DFT results

Calculations on SrY2S3 (Immm) with HSE06 (remark: doubtful: it includes the strain energy of another functional's geometry) yield a relative energy E_rel vs. the P-3m1 (form 1) polymorph of 35.53 meV per atom.